Computed values

Sc4NiB6 (Cmmm) (spin-orbit: if heavy) was studied in r2SCAN meta-GGA, where its phonon-limited resistivity at 300 K along the best direction in r2SCAN, with any correction for spin-orbit coupling equals 9.79 μΩ cm, its ratio of the highest to the lowest resistivity by direction in r2SCAN, with any correction for spin-orbit coupling equals 4.18, its phonon-limited resistivity at 77 K by Ziman's formula equals 1.00 μΩ cm, its rise of the phonon-limited resistivity with temperature at 300 K in r2SCAN, with any correction for spin-orbit coupling equals 0.481 % per K, its Drude lifetime of the electrons at 300 K in r2SCAN, with any correction for spin-orbit coupling equals 16.0 fs and its plasma energy in r2SCAN, with any correction for spin-orbit coupling equals 4.55 eV.
cubic Co$_2$Be$_{11}$ (I-43m, no. 217) (spin-orbit: if heavy) was studied in r2SCAN meta-GGA, where its phonon-limited resistivity at 300 K along the best direction in r2SCAN, with any correction for spin-orbit coupling equals 33.83 μΩ cm, its ratio of the highest to the lowest resistivity by direction in r2SCAN, with any correction for spin-orbit coupling equals 1.00, its phonon-limited resistivity at 77 K by Ziman's formula in r2SCAN, with any correction for spin-orbit coupling equals 2.53 μΩ cm, its rise of the phonon-limited resistivity with temperature at 300 K equals 0.461 % per K, its Drude lifetime of the electrons at 300 K in r2SCAN, with any correction for spin-orbit coupling equals 11.1 fs and its plasma energy in r2SCAN, with any correction for spin-orbit coupling equals 3.61 eV.
Within r2SCAN meta-GGA, orthorhombic Ca$_3$MgAg$_3$ (Cmcm, no. 63) (spin-orbit: if heavy) is found to have a phonon-limited resistivity at 300 K along the best direction in r2SCAN, with any correction for spin-orbit coupling of 11.94 μΩ cm, a ratio of the highest to the lowest resistivity by direction in r2SCAN, with any correction for spin-orbit coupling of 2.36, a phonon-limited resistivity at 77 K by Ziman's formula in r2SCAN, with any correction for spin-orbit coupling of 3.05 μΩ cm, a rise of the phonon-limited resistivity with temperature at 300 K in r2SCAN, with any correction for spin-orbit coupling of 0.350 % per K, a Drude lifetime of the electrons at 300 K in r2SCAN, with any correction for spin-orbit coupling of 16.4 fs and a plasma energy in r2SCAN, with any correction for spin-orbit coupling of 4.35 eV.
Within r2SCAN meta-GGA, orthorhombic ScTiCuAl$_4$Si (Pmm2, no. 25) (spin-orbit: if heavy) is found to have a phonon-limited resistivity at 300 K along the best direction in r2SCAN, with any correction for spin-orbit coupling of 8.42 μΩ cm, a ratio of the highest to the lowest resistivity by direction in r2SCAN, with any correction for spin-orbit coupling of 1.95, a phonon-limited resistivity at 77 K by Ziman's formula in r2SCAN, with any correction for spin-orbit coupling of 1.06 μΩ cm, a rise of the phonon-limited resistivity with temperature at 300 K in r2SCAN, with any correction for spin-orbit coupling of 0.398 % per K, a Drude lifetime of the electrons at 300 K in r2SCAN, with any correction for spin-orbit coupling of 19.7 fs and a plasma energy in r2SCAN, with any correction for spin-orbit coupling of 4.83 eV.
Sc2TiB4N (R3m) was studied in r2SCAN meta-GGA, where its phonon-limited resistivity at 300 K along the best direction in r2SCAN, with any correction for spin-orbit coupling equals 13.49 μΩ cm.
Within r2SCAN meta-GGA, Rh2Si (Pnma) is found to have a phonon-limited resistivity at 300 K along the best direction in r2SCAN, with any correction for spin-orbit coupling of 42.48 μΩ cm.
rhombohedral NiZnAl$_4$ (R-3m, no. 166) (spin-orbit: if heavy) was studied in r2SCAN meta-GGA, where its phonon-limited resistivity at 300 K along the best direction in r2SCAN, with any correction for spin-orbit coupling equals 7.01 μΩ cm, its ratio of the highest to the lowest resistivity by direction in r2SCAN, with any correction for spin-orbit coupling equals 1.57, its phonon-limited resistivity at 77 K by Ziman's formula in r2SCAN, with any correction for spin-orbit coupling equals 0.82 μΩ cm, its rise of the phonon-limited resistivity with temperature at 300 K in r2SCAN, with any correction for spin-orbit coupling equals 0.396 % per K, its Drude lifetime of the electrons at 300 K in r2SCAN, with any correction for spin-orbit coupling equals 14.8 fs and its plasma energy in r2SCAN, with any correction for spin-orbit coupling equals 6.43 eV.
rhombohedral ZrNbC$_2$ (R-3m, no. 166) (spin-orbit: if heavy) was studied in r2SCAN meta-GGA, where its phonon-limited resistivity at 300 K along the best direction in r2SCAN, with any correction for spin-orbit coupling equals 20.12 μΩ cm, its ratio of the highest to the lowest resistivity by direction in r2SCAN, with any correction for spin-orbit coupling equals 1.19, its phonon-limited resistivity at 77 K by Ziman's formula in r2SCAN, with any correction for spin-orbit coupling equals 2.07 μΩ cm, its rise of the phonon-limited resistivity with temperature at 300 K equals 0.450 % per K, its Drude lifetime of the electrons at 300 K in r2SCAN, with any correction for spin-orbit coupling equals 6.7 fs and its plasma energy in r2SCAN, with any correction for spin-orbit coupling equals 5.69 eV.
orthorhombic Sc$_2$ZrN$_2$ (Immm, no. 71) was studied in r2SCAN meta-GGA, where its phonon-limited resistivity at 300 K along the best direction in r2SCAN, with any correction for spin-orbit coupling equals 19.58 μΩ cm.
Within r2SCAN meta-GGA, YCo2Si2 (I4/mmm) (spin-orbit: if heavy) is found to have a phonon-limited resistivity at 300 K along the best direction in r2SCAN, with any correction for spin-orbit coupling of 7.93 μΩ cm, a ratio of the highest to the lowest resistivity by direction in r2SCAN, with any correction for spin-orbit coupling of 2.08, a phonon-limited resistivity at 77 K by Ziman's formula in r2SCAN, with any correction for spin-orbit coupling of 1.20 μΩ cm, a rise of the phonon-limited resistivity with temperature at 300 K in r2SCAN, with any correction for spin-orbit coupling of 0.404 % per K, a Drude lifetime of the electrons at 300 K in r2SCAN, with any correction for spin-orbit coupling of 24.1 fs and a plasma energy in r2SCAN, with any correction for spin-orbit coupling of 4.09 eV.
Within r2SCAN meta-GGA, orthorhombic CoNi$_2$Si$_6$ (Immm, no. 71) (spin-orbit: if heavy) is found to have a phonon-limited resistivity at 300 K along the best direction in r2SCAN, with any correction for spin-orbit coupling of 5.82 μΩ cm, a ratio of the highest to the lowest resistivity by direction in r2SCAN, with any correction for spin-orbit coupling of 1.02, a phonon-limited resistivity at 77 K by Ziman's formula in r2SCAN, with any correction for spin-orbit coupling of 0.49 μΩ cm, a rise of the phonon-limited resistivity with temperature at 300 K in r2SCAN, with any correction for spin-orbit coupling of 0.427 % per K, a Drude lifetime of the electrons at 300 K in r2SCAN, with any correction for spin-orbit coupling of 29.3 fs and a plasma energy in r2SCAN, with any correction for spin-orbit coupling of 5.32 eV.